Calculated properties

compound	space group	system	method	remark	result
Ru3O8	Pmna	-	r²SCAN	the magnetic order is undecided	highest magnetic moment on any atom 0.60 μ_B; J_s 0.00 T; magnitude of the spin polarisation P at the Fermi energy 0.00 %; energy by which FM order is favored over the best competing order -3 meV per magnetic atom
LiAgSn₂F₁₀·2H₂O	#1	-	r²SCAN	-	incompressibility 20 GPa
Sc₃S₄ (scandium sulfide)	#12	-	the RPA on formation and cohesion (on r²SCAN's orbitals)	-	RPA atomization energy per atom 5.38 eV per atom; formation energy in the random phase approximation -2.13 eV per atom
Sc₂Ge₅ (scandium germanide)	#65	-	r²SCAN	-	theoretical E_g 0.0 eV
Ga3P4	P63/mmc	-	r²SCAN+rVV10	-	mean atomic volume 20 Å³ per atom
Rb₁₃Fe₁₇O₃₂ (rubidium iron oxide)	#82	-	r²SCAN+U	-	stabilisation energy of non-collinear magnetic order with respect to the lowest-energy collinear order 0.0 meV per magnetic atom; frozen-geometry noncollinear (NCL) energy gain 0.0 meV per magnetic atom; energy gain of noncoplanar order over the lowest coplanar or collinear state 0.0 meV per magnetic atom; energy gain ΔE of the lowest spin order identified, collinear or noncollinear, vs. the candidate's own order 0.0 meV per magnetic atom; net magnetisation per magnetic atom with non-collinear spins allowed 0.29 μ_B; net magnetization μ₀M with unconstrained spin directions 0.06 T
GaHF₄	#161	-	r²SCAN+rVV10	-	ΔE_f -2.5 eV per atom
aluminium oxychloride (AlOCl)	#59	(001) slab	r²SCAN	-	surface energy σ 0.0 J/m²
SrZrSi (strontium zirconium silicide)	#59	-	r²SCAN	-	highest magnetic moment on any atom 0.10 μ_B; J_s 0.00 T; magnitude of the spin polarisation P at the Fermi energy 2 %; energy by which FM order is favored over the best competing order 294 meV per magnetic atom
Sr2AgHgSnSb	P3m1	(0001) surface	r²SCAN+rVV10	-	surface energy σ 0.9 J/m²
CoTiW₂S₆ (cobalt titanium tungsten sulfide)	#189	-	r²SCAN+rVV10	-	highest magnetic moment on any atom 2.33 μ_B; J_s 0.20 T; magnitude of the spin polarisation P at the Fermi energy 72 %; energy by which FM order is favored over the best competing order 7 meV per magnetic atom
Tb₆CrSbTe	#174	-	r²SCAN	-	ρ_calc 8.18 g/cc; ΔE vs. competing phases 16 meV per atom; total DOS at the Fermi energy 0.39 per eV per atom